{"formula": "diamond cubic Si", "sg": "Fd-3m", "case": "Cl on Si's site, charge 0, spin 1/2, about C1 symmetry, nucleus: Si with 3 Si at 2.31 to 2.32 Å, with the most spin", "xc": "r2SCAN on HSE06 geometries", "remark": "may be spin-contaminated; the isotropic part lacks core polarization", "isotropic ²⁹Si hyperfine coupling a [MHz]": -246, "axial ²⁹Si hyperfine coupling b (A∥ = a + 2b) [MHz]": -55.3}
{"formula": "zircon-type hafnium orthosilicate", "case": "Ti-vacancy pair (TiHf–VHf), charge -1, spin 1/2, about C1 symmetry, nucleus: Si with 4 O at 1.63 Å, 3.41 Å from the atom with the most spin", "xc": "DD-PBE0 on HSE06 geometries", "remark": "this charge is never the stable one; the isotropic part lacks core polarization", "isotropic ²⁹Si hyperfine coupling a [MHz]": 1.23, "axial ²⁹Si hyperfine coupling b (A∥ = a + 2b) [MHz]": -0.39}
{"formula": "hexagonal lanthana", "case": "Ge-Si pair (GeLa–SiLa), charge -1, spin 1/2, about C1 symmetry, nucleus: Si with 4 O at 1.62 to 1.68 Å and 1 La at 3.22 Å, part of the defect, 4.25 Å from the atom with the most spin", "xc": "PBEsol on HSE06 geometries", "remark": "this charge is never the stable one; the isotropic part lacks core polarization", "isotropic ²⁹Si hyperfine coupling a [MHz]": -6.24, "axial ²⁹Si hyperfine coupling b (A∥ = a + 2b) [MHz]": -0.29}
{"formula": "zircon-type ZrSiO4", "case": "substitutional Al impurity at the Si site (AlSi), charge 0, spin 1/2, about Cs symmetry, nucleus: Si with 4 O at 1.62 to 1.63 Å, 3.3 Å from the atom with the most spin", "xc": "PBEsol on HSE06 geometries", "remark": "a lower, rearranged state exists; the isotropic part lacks core polarization", "isotropic ²⁹Si hyperfine coupling a [MHz]": 3.22, "axial ²⁹Si hyperfine coupling b (A∥ = a + 2b) [MHz]": -0.20}
{"formula": "zinc-blende Si0.5Ge0.5", "sg": "F-43m", "case": "substitutional Co impurity at the Si site (CoSi), an ordered alloy, charge -2, spin 3/2, about Td symmetry, nucleus: Si with 4 Ge at 2.40 to 2.41 Å, 5.53 Å from the atom with the most spin, mean of 6 alike", "xc": "DD-PBE0 on HSE06 geometries", "remark": "the isotropic part lacks core polarization", "isotropic ²⁹Si hyperfine coupling a [MHz]": -0.66, "axial ²⁹Si hyperfine coupling b (A∥ = a + 2b) [MHz]": -0.08}
{"formula": "α-quartz SiO2", "sg": "P3221", "case": "B on Si's site next to Zr on Si's site, charge 0, spin 1/2, about C1 symmetry, nucleus: Si with 4 O at 1.61 to 1.63 Å, 3.9 Å from the atom with the most spin", "xc": "r2SCAN on HSE06 geometries", "remark": "the isotropic part lacks core polarization", "isotropic ²⁹Si hyperfine coupling a [MHz]": 1.62, "axial ²⁹Si hyperfine coupling b (A∥ = a + 2b) [MHz]": -0.15}
{"formula": "4H-silicon carbide", "case": "defect pair of a substitutional vanadium impurity at the Si site and a C interstitial, 4H polytype, charge 0, spin 1/2, on the quasi-cubic site of Si, about Cs symmetry, nucleus: Si with 4 C at 1.86 to 1.90 Å, 2.96 Å from the atom with the most spin, mean of 2 alike", "xc": "PBEsol on HSE06 geometries", "remark": "the isotropic part lacks core polarization", "isotropic ²⁹Si hyperfine coupling a [MHz]": -29.6, "axial ²⁹Si hyperfine coupling b (A∥ = a + 2b) [MHz]": -2.04}
{"formula": "beta-Si3N4", "sg": "P63/m", "case": "C on N's site next to Si on N's site, charge -1, spin 1/2, on the N site with 3 Si at a mean 1.73 Å and the N site with 3 Si at a mean 1.73 Å, about C1 symmetry, nucleus: Si with 4 N at 1.69 to 1.73 Å, 2.99 Å from the atom with the most spin", "xc": "r2SCAN on HSE06 geometries", "remark": "this charge is never the stable one; the isotropic part lacks core polarization", "isotropic ²⁹Si hyperfine coupling a [MHz]": -50.3, "axial ²⁹Si hyperfine coupling b (A∥ = a + 2b) [MHz]": -1.79}
{"formula": "cubic boron nitride", "case": "C-Si pair (CB–SiB), charge +1, spin 1/2, about Cs symmetry, nucleus: Si with 4 N at 1.63 to 1.69 Å, part of the defect, 2.84 Å from the atom with the most spin", "xc": "DD-PBE0 on HSE06 geometries", "remark": "this charge is never the stable one; the isotropic part lacks core polarization", "isotropic ²⁹Si hyperfine coupling a [MHz]": 6.50, "axial ²⁹Si hyperfine coupling b (A∥ = a + 2b) [MHz]": 0.58}
{"formula": "wurtzite aluminum nitride", "sg": "P6_3mc", "case": "Si-Ti pair (SiAl–TiAl), charge 0, spin 1, about C1 symmetry, nucleus: Si with 4 N at 1.72 to 1.79 Å, part of the defect, 3.17 Å from the atom with the most spin", "xc": "r2SCAN on HSE06 geometries", "remark": "the isotropic part lacks core polarization", "isotropic ²⁹Si hyperfine coupling a [MHz]": -23.0, "axial ²⁹Si hyperfine coupling b (A∥ = a + 2b) [MHz]": -0.66}
{"formula": "monoclinic hafnia", "case": "Al-Si pair (AlHf–SiHf), charge 0, spin 1/2, about C1 symmetry, nucleus: Si with 4 O at 1.64 to 1.66 Å, part of the defect, 2.87 Å from the atom with the most spin", "xc": "r2SCAN on HSE06 geometries", "remark": "a lower, rearranged state exists; the isotropic part lacks core polarization", "isotropic ²⁹Si hyperfine coupling a [MHz]": 18.9, "axial ²⁹Si hyperfine coupling b (A∥ = a + 2b) [MHz]": -0.56}